B_Al + O_N complex at the (11-20)-plane 180° domain wall in wurtzite AlN, inversion domain boundary of armchair type, boundary area per complex 107 Å², charge state +1, constituents at (0.333, 0.667, 0) and (-0.333, 0.333, 0) in the nonpolar reference structure, boundary forced to stay flat as it advances / PBEsol on r2SCAN+rVV10 geometries (remark: not checked against measurements; uncorrected for its images' field, which can attract the wall) / largest overall uphill energy for the domain wall to get past the defect, easier of the two directions: 2.546 eV / overall activation energy for the domain wall to cross the defect, harder direction: 2.772 eV
complex of one Hf-site Y dopant and one O vacancy at the (011)-oriented head-to-tail 90° domain wall of polar orthorhombic HfO2 (Pca21), a twin that exchanges b and c, by the operation (a,c,b), charge +1, defect at (0.5, 0, 0.5) and (0.25, -0.25, 0.75) of the non-polar parent's cell, 3-fold O site, one defect per 74 Å² of wall, wall moving with oxygen staying in its cation tetrahedron / r2SCAN on r2SCAN+rVV10 geometries (remark: not checked against measurements; the periodic cell distorts the wall's potential step; the wall slides freely from some places; only estimated from the clean wall's barrier; uncorrected for its images' field, which can attract the wall) / largest overall uphill energy for the domain wall to get past the defect, easier of the two directions: 0.971 eV / overall activation energy for the domain wall to cross the defect, harder direction: 1.049 eV
La substituting for Hf paired with an O vacancy at the 180° domain wall on (100) in polar orthorhombic (Pca2₁) Hf0.5Zr0.5O2, with the tetragonal pattern reversed and the polar layers in register, cations ordered in planes that alternate along c, charge +1, defect at (0, 0, 0) and (0.25, -0.25, 0.25) of the non-polar parent's cell, 3-fold O site, one defect per 51 Å² of wall, wall moving with oxygen crossing the cation plane / r2SCAN+rVV10 (remark: not checked against measurements; the defect changes its form as the wall passes; a layer can be half reversed, so the wall's places are only nominal; the defect's form is only metastable; the wall slides freely from some places; a well on the path isn't counted; uncorrected for its images' field, which can attract the wall) / largest overall uphill energy for the domain wall to get past the defect, easier of the two directions: 1.547 eV / overall activation energy for the domain wall to cross the defect, harder direction: 1.572 eV
Al substituting for Hf paired with an O vacancy at the 180° domain wall on (010) in polar orthorhombic (Pca2₁) HfO2, wall without tetragonal-mode reversal or polar-layer shift, moving with O kept inside its metal tetrahedron, one q = +1 complex per 53 Å² of wall, located at (0, 0, 0) and (0.25, -0.25, 0.25) in the non-polar parent cell, 3-fold O site / HSE06 on r2SCAN+rVV10 geometries (remark: not checked against measurements; the defect partly reverses its neighbours; the wall slides freely from some places; only estimated from the clean wall's barrier; uncorrected for its images' field, which can attract the wall) / largest overall uphill energy for the domain wall to get past the defect, easier of the two directions: 0.653 eV / overall activation energy for the domain wall to cross the defect, harder direction: 1.260 eV
Al-site Mg paired with Al-site Hf at the (10-10) 180° domain boundary in AlN (wurtzite), zigzag IDB*, defect charge 0 e, positions (0.333, 0.667, 0) and (-0.667, -0.333, 0) in fractions of the non-polar parent unit cell, 1 defect/93 Å² of domain wall, wall constrained to stay flat while moving / r2SCAN on r2SCAN+rVV10 geometries (remark: not checked against measurements) / largest overall uphill energy for the domain wall to get past the defect, easier of the two directions: 3.254 eV / overall activation energy for the domain wall to cross the defect, harder direction: 3.315 eV / ΔE‡ for motion of the undefected domain wall, same area of wall: 3.110 eV
Ga vacancy complexed with substitutional O on the N site at the 180° (10-10) domain wall in wurtzite GaN, zigzag IDB*, defect charge -2 e, positions (0.333, 0.667, 0) and (-0.333, 0.333, 0) in fractions of the non-polar parent unit cell, 1 defect/99 Å² of domain wall, wall constrained to stay flat while moving / PBEsol on r2SCAN+rVV10 geometries (remark: not checked against measurements; uncorrected for its images' field, which can attract the wall) / largest overall uphill energy for the domain wall to get past the defect, easier of the two directions: 3.985 eV / overall activation energy for the domain wall to cross the defect, harder direction: 4.039 eV
V_O at the 180° domain wall parallel to (100) in the polar orthorhombic Pca2₁ phase of ZrO2, no sign change of the tetragonal X2⁻ mode, polar layers in register, net charge 0, defect at fractional position (0.25, 0.75, 0.25) of the nonpolar parent, O site with CN = 3, wall area 51 Å² per defect, wall migration by the shift-inside path (O stays in its cation tetrahedron) / PBEsol on r2SCAN+rVV10 geometries (remark: not checked against measurements; the wall slides freely from some places; the fixed cell favours places midway through a step; depends on the cell's width) / largest overall uphill energy for the domain wall to get past the defect, easier of the two directions: 0.315 eV / overall activation energy for the domain wall to cross the defect, harder direction: 0.337 eV
Gd substituting for Hf at the 180° domain wall on (010) in ferroelectric orthorhombic (Pca2_1) Hf0.5Zr0.5O2, tetragonal distortion pattern retained, polar layers in registry, cations ordered in alternating (001) planes, q = -1, defect at fractional coordinates (0, 0, 0) of the nonpolar parent, 53 Å² of wall per defect, wall migration without O atoms leaving their cation tetrahedra / PBEsol on r2SCAN+rVV10 geometries (remark: not checked against measurements; uncorrected for its images' field, which can attract the wall) / largest overall uphill energy for the domain wall to get past the defect, easier of the two directions: 0.315 eV / overall activation energy for the domain wall to cross the defect, harder direction: 0.479 eV
a vacancy of Pb paired with a vacancy of O at the head-to-tail 90° domain wall on (101) in tetragonal PbTiO3, charge 0, defect at (0, 0, 0) and (-0.5, -0.5, 0) of the non-polar parent's cell, one defect per 89 Å² of wall / r2SCAN on r2SCAN+rVV10 geometries (remark: not checked against measurements; a lower bound) / largest overall uphill energy for the domain wall to get past the defect, easier of the two directions: 0.344 eV / overall activation energy for the domain wall to cross the defect, harder direction: 0.725 eV / ΔE‡ for motion of the undefected domain wall, same area of wall: 0.047 eV
vacancy of O at the head-to-tail 90° domain wall on (011) in polar orthorhombic (Pca21) HfO2, a twin that exchanges b and c, by the operation (a,c,b), charge 0, defect at (0.25, 0.75, 0.75) of the non-polar parent's cell, 3-fold O site, one defect per 74 Å² of wall, wall moving with oxygen staying in its cation tetrahedron / PBEsol on r2SCAN+rVV10 geometries (remark: not checked against measurements; the wall slides freely from some places) / largest overall uphill energy for the domain wall to get past the defect, easier of the two directions: 0.328 eV / overall activation energy for the domain wall to cross the defect, harder direction: 0.330 eV
Y substituting for Zr paired with an O vacancy at the 180° domain wall on (010) in polar orthorhombic (Pca2₁) ZrO2, with tetragonal displacements inverted across the wall and no slip of the polar layers, giving local Pbca order, defect associate of charge +1 occupying (0, 0, 0) and (-0.25, -0.25, -0.25) in reduced coordinates of the nonpolar parent, 3-fold oxygen site, 54 Å² of wall per associate, wall motion taking oxygen across the cation plane / LDA on r2SCAN+rVV10 geometries (remark: not checked against measurements; a lower path may be missing; a well on the path isn't counted; uncorrected for its images' field, which can attract the wall) / largest overall uphill energy for the domain wall to get past the defect, easier of the two directions: 0.767 eV / overall activation energy for the domain wall to cross the defect, harder direction: 1.496 eV
Fe in place of Ti paired with a vacancy of O at the head-to-tail 90° domain wall on (101) in tetragonal PbTiO3, charge +1, defect at (0.5, 0.5, 0.5) and (1, 0.5, 0.5) of the non-polar parent's cell, one defect per 89 Å² of wall / r2SCAN+rVV10 (remark: not checked against measurements; the periodic cell distorts the wall's potential step; uncorrected for its images' field, which can attract the wall; a lower bound) / largest overall uphill energy for the domain wall to get past the defect, easier of the two directions: 0.066 eV / overall activation energy for the domain wall to cross the defect, harder direction: 0.570 eV
substitutional Sc on the Ga site with a paired N vacancy at the 180° domain boundary on the (21-30) plane in wurtzite GaN, IDB* with kinks 2.5 u.c. apart, migration step = shift of the existing kinks, q = +1, r1 = (0.333, 0.667, 0), r2 = (-0.333, 0.333, 0) (fractional, nonpolar parent cell), A_wall = 87 Å² per defect / r2SCAN on r2SCAN+rVV10 geometries (remark: not checked against measurements; uncorrected for its images' field, which can attract the wall) / largest overall uphill energy for the domain wall to get past the defect, easier of the two directions: 1.598 eV / overall activation energy for the domain wall to cross the defect, harder direction: 1.601 eV
V_O at the 180° domain wall parallel to (100) in the polar orthorhombic Pca2₁ phase of Hf0.5Zr0.5O2, no sign change of the tetragonal order parameter at the wall, polar sheets in register, layer-by-layer cation order along c, charge +2 defect at (x, y, z) = (0.25, 0.25, 0.25) of the nonpolar parent cell, 4-fold O site, one every 51 Å² of wall, O remains in its metal tetrahedron during wall migration / LDA on r2SCAN+rVV10 geometries (remark: not checked against measurements; the periodic cell distorts the wall's potential step; the wall slides freely from some places; the fixed cell favours places midway through a step; depends on the cell's width; uncorrected for its images' field, which can attract the wall) / largest overall uphill energy for the domain wall to get past the defect, easier of the two directions: 0.783 eV / overall activation energy for the domain wall to cross the defect, harder direction: 0.853 eV
Sc_Ga + O_N complex at the (21-30)-plane 180° domain wall in wurtzite GaN, IDB* with kinks 2.5 u.c. apart, migration step = shift of the existing kinks, q = +1, r1 = (0.333, 0.667, 0), r2 = (-0.333, 0.333, 0) (fractional, nonpolar parent cell), A_wall = 87 Å² per defect / r2SCAN on r2SCAN+rVV10 geometries (remark: not checked against measurements; uncorrected for its images' field, which can attract the wall) / largest overall uphill energy for the domain wall to get past the defect, easier of the two directions: 1.425 eV / overall activation energy for the domain wall to cross the defect, harder direction: 1.449 eV
N substituting for O at a (011)-oriented head-to-tail 90° domain wall in ferroelectric orthorhombic Hf0.5Zr0.5O2 (Pca21), a twin that exchanges b and c, by the operation (a,c,b), cations ordered in planes that alternate along a, charge -1, defect at (0.25, 0.75, 0.75) of the non-polar parent's cell, 3-fold O site, one defect per 75 Å² of wall, wall moving with oxygen staying in its cation tetrahedron / r2SCAN+rVV10 (remark: not checked against measurements; the periodic cell distorts the wall's potential step; the wall slides freely from some places; uncorrected for its images' field, which can attract the wall) / largest overall uphill energy for the domain wall to get past the defect, easier of the two directions: 0.178 eV / overall activation energy for the domain wall to cross the defect, harder direction: 0.210 eV
complex of one Hf-site Al dopant and one O vacancy at the (011)-oriented head-to-tail 90° domain wall of polar orthorhombic Hf0.5Zr0.5O2 (Pca21), a twin that exchanges b and c, by the operation (a,c,b), cations ordered in planes that alternate along a, charge +1, defect at (0, 0, 0) and (0.25, -0.25, -0.25) of the non-polar parent's cell, 3-fold O site, one defect per 75 Å² of wall, wall moving with oxygen staying in its cation tetrahedron / r2SCAN+rVV10 (remark: not checked against measurements; the periodic cell distorts the wall's potential step; the wall slides freely from some places; only estimated from the clean wall's barrier; uncorrected for its images' field, which can attract the wall) / largest overall uphill energy for the domain wall to get past the defect, easier of the two directions: 0.844 eV / overall activation energy for the domain wall to cross the defect, harder direction: 0.844 eV
Mg_Zn–Mg_Zn pair at the 180° (21-30) domain wall in wurtzite ZnO, IDB* with kinks 2.5 u.c. apart, migration step = shift of the existing kinks, q = 0, r1 = (0.333, 0.667, 0), r2 = (-0.333, 0.333, -0.5) (fractional, nonpolar parent cell), A_wall = 89 Å² per defect / HSE06 on r2SCAN+rVV10 geometries (remark: not checked against measurements) / largest overall uphill energy for the domain wall to get past the defect, easier of the two directions: 0.506 eV / overall activation energy for the domain wall to cross the defect, harder direction: 0.507 eV / ΔE‡ for motion of the undefected domain wall, same area of wall: 0.486 eV
Si substituting for Hf at the 180° domain wall on (100) in ferroelectric orthorhombic (Pca2_1) HfO2, tetragonal order parameter of equal sign on both sides, polar layers in registry, charge q = 0, defect at (0, 0, 0) referred to the nonpolar parent cell, 51 Å² of wall per defect, wall moves by O shifting within its tetrahedral cation cage / LDA on r2SCAN+rVV10 geometries (remark: not checked against measurements; the fixed cell favours places midway through a step; depends on the cell's width) / largest overall uphill energy for the domain wall to get past the defect, easier of the two directions: 0.954 eV / overall activation energy for the domain wall to cross the defect, harder direction: 0.959 eV
Sc_Al–Sc_Al pair at the 180° (10-10) domain wall in wurtzite AlN, zigzag IDB*, defect charge 0 e, positions (0.333, 0.667, 0) and (-0.333, 0.333, -0.5) in fractions of the non-polar parent unit cell, 1 defect/93 Å² of domain wall, wall constrained to stay flat while moving / PBEsol on r2SCAN+rVV10 geometries (remark: not checked against measurements) / largest overall uphill energy for the domain wall to get past the defect, easier of the two directions: 3.030 eV / overall activation energy for the domain wall to cross the defect, harder direction: 3.069 eV / ΔE‡ for motion of the undefected domain wall, same area of wall: 2.868 eV
Ce substituting for Hf at the 180° domain wall on (100) in ferroelectric orthorhombic (Pca2_1) Hf0.5Zr0.5O2, with the tetragonal pattern reversed and the polar layers in register, cations ordered in planes that alternate along c, charge 0, defect at (0, 0, 0) of the non-polar parent's cell, one defect per 51 Å² of wall, wall moving with oxygen crossing the cation plane / LDA on r2SCAN+rVV10 geometries (remark: not checked against measurements; the wall slides freely from some places) / largest overall uphill energy for the domain wall to get past the defect, easier of the two directions: 0.369 eV / overall activation energy for the domain wall to cross the defect, harder direction: 0.409 eV
Al substituting for Zr paired with an O vacancy at the 180° domain wall on (100) in polar orthorhombic (Pca2₁) ZrO2, with the tetragonal pattern reversed and the polar layers in register, charge +1, defect at (0, 0, 0) and (0.25, -0.25, 0.25) of the non-polar parent's cell, 3-fold O site, one defect per 51 Å² of wall, wall moving with oxygen crossing the cation plane / r2SCAN+rVV10 (remark: not checked against measurements; the defect changes its form as the wall passes; a layer can be half reversed, so the wall's places are only nominal; uncorrected for its images' field, which can attract the wall) / largest overall uphill energy for the domain wall to get past the defect, easier of the two directions: 1.063 eV / overall activation energy for the domain wall to cross the defect, harder direction: 1.330 eV
Y substituting for Hf paired with an O vacancy at the 180° domain wall on (010) in polar orthorhombic (Pca2₁) Hf0.5Zr0.5O2, charge state +1, 3-fold O site, defect positions (0, 0, 0) and (0.25, -0.25, 0.25) in the cell of the nonpolar parent phase, alternating cation layers along c, tetragonal pattern and polar-layer registry preserved, 1 defect/53 Å² of wall, O atoms stay in their cation tetrahedra as the wall advances / HSE06 on r2SCAN+rVV10 geometries (remark: not checked against measurements; the wall slides freely from some places; a well on the path isn't counted; uncorrected for its images' field, which can attract the wall) / largest overall uphill energy for the domain wall to get past the defect, easier of the two directions: 0.568 eV / overall activation energy for the domain wall to cross the defect, harder direction: 0.644 eV
Sc in place of Al paired with O in place of N at the 180° domain wall on (21-30) in wurtzite AlN, an IDB* with a kink every 2½ cells, whose step moves those kinks, charge +1, defect at (0.333, 0.667, 0) and (-0.333, 0.333, 0) of the non-polar parent's cell, one defect per 123 Å² of wall / PBEsol on r2SCAN+rVV10 geometries (remark: not checked against measurements; uncorrected for its images' field, which can attract the wall) / largest overall uphill energy for the domain wall to get past the defect, easier of the two directions: 1.614 eV / overall activation energy for the domain wall to cross the defect, harder direction: 1.661 eV
Al vacancy complexed with substitutional O on the N site at the 180° (10-10) domain wall in wurtzite AlN, zigzag IDB*, defect charge -2 e, positions (0.333, 0.667, 0) and (-0.333, 0.333, 0) in fractions of the non-polar parent unit cell, 1 defect/93 Å² of domain wall, wall constrained to stay flat while moving / LDA on r2SCAN+rVV10 geometries (remark: not checked against measurements; uncorrected for its images' field, which can attract the wall) / largest overall uphill energy for the domain wall to get past the defect, easier of the two directions: 3.637 eV / overall activation energy for the domain wall to cross the defect, harder direction: 3.846 eV
Mg_Ga + O_N complex at the (10-10)-plane 180° domain wall in wurtzite GaN, zigzag IDB*, defect charge 0 e, positions (0.333, 0.667, 0) and (-0.333, 0.333, 0) in fractions of the non-polar parent unit cell, 1 defect/99 Å² of domain wall, wall constrained to stay flat while moving / r2SCAN on r2SCAN+rVV10 geometries (remark: not checked against measurements) / largest overall uphill energy for the domain wall to get past the defect, easier of the two directions: 3.713 eV / overall activation energy for the domain wall to cross the defect, harder direction: 3.732 eV / ΔE‡ for motion of the undefected domain wall, same area of wall: 3.418 eV
Sr substituting for Hf at the 180° domain wall on (100) in ferroelectric orthorhombic (Pca2_1) HfO2, tetragonal order parameter of equal sign on both sides, polar layers in registry, charge q = -2, defect at (0, 0, 0) referred to the nonpolar parent cell, 51 Å² of wall per defect, wall moves by O shifting within its tetrahedral cation cage / r2SCAN on r2SCAN+rVV10 geometries (remark: not checked against measurements; the fixed cell favours places midway through a step; depends on the cell's width; uncorrected for its images' field, which can attract the wall) / largest overall uphill energy for the domain wall to get past the defect, easier of the two directions: 0.504 eV / overall activation energy for the domain wall to cross the defect, harder direction: 0.513 eV
Sr substituting for Hf at the 180° domain wall on (010) in ferroelectric orthorhombic (Pca2_1) Hf0.5Zr0.5O2, tetragonal distortion pattern retained, polar layers in registry, cations ordered in alternating (001) planes, q = -2, defect at fractional coordinates (0, 0, 0) of the nonpolar parent, 53 Å² of wall per defect, wall migration without O atoms leaving their cation tetrahedra / r2SCAN on r2SCAN+rVV10 geometries (remark: not checked against measurements; the wall slides freely from some places; uncorrected for its images' field, which can attract the wall) / largest overall uphill energy for the domain wall to get past the defect, easier of the two directions: 0.324 eV / overall activation energy for the domain wall to cross the defect, harder direction: 0.342 eV
N substituting for O at a (011)-oriented head-to-tail 90° domain wall in ferroelectric orthorhombic HfO2 (Pca21), a twin that exchanges b and c, by the operation (a,c,b), charge -1, defect at (0.25, 0.75, 0.25) of the non-polar parent's cell, O site 3-fold in one domain and 4-fold in the other, one defect per 74 Å² of wall, wall moving with oxygen staying in its cation tetrahedron / r2SCAN+rVV10 (remark: not checked against measurements; the periodic cell distorts the wall's potential step; the wall slides freely from some places; uncorrected for its images' field, which can attract the wall) / largest overall uphill energy for the domain wall to get past the defect, easier of the two directions: 0.147 eV / overall activation energy for the domain wall to cross the defect, harder direction: 0.568 eV
substitutional Sn on the Ti site at the (101)-oriented head-to-tail 90° domain wall of tetragonal PbTiO3, net defect charge 0, site x = 0.5, y = 0.5, z = 0.5 in the nonpolar parent's cell, 89 Å² of domain boundary per defect / r2SCAN on r2SCAN+rVV10 geometries (remark: not checked against measurements; a lower bound) / largest overall uphill energy for the domain wall to get past the defect, easier of the two directions: 0.203 eV / overall activation energy for the domain wall to cross the defect, harder direction: 0.203 eV / ΔE‡ for motion of the undefected domain wall, same area of wall: 0.047 eV
Al-site B paired with Al-site Sc at the (11-20) 180° domain boundary in AlN (wurtzite), inversion domain boundary of armchair type, boundary area per complex 107 Å², charge state 0, constituents at (0.333, 0.667, 0) and (-0.667, -0.333, 0) in the nonpolar reference structure, boundary forced to stay flat as it advances / PBEsol on r2SCAN+rVV10 geometries (remark: not checked against measurements) / largest overall uphill energy for the domain wall to get past the defect, easier of the two directions: 2.106 eV / overall activation energy for the domain wall to cross the defect, harder direction: 2.106 eV / ΔE‡ for motion of the undefected domain wall, same area of wall: 1.873 eV
proton bound to O at the head-to-tail 90° domain wall on (101) in tetragonal PbTiO3, net defect charge +1, site x = 0.5, y = 0.5, z = 0 in the nonpolar parent's cell, 89 Å² of domain boundary per defect / r2SCAN on r2SCAN+rVV10 geometries (remark: not checked against measurements; the periodic cell distorts the wall's potential step; uncorrected for its images' field, which can attract the wall; a lower bound) / largest overall uphill energy for the domain wall to get past the defect, easier of the two directions: 0.182 eV / overall activation energy for the domain wall to cross the defect, harder direction: 0.212 eV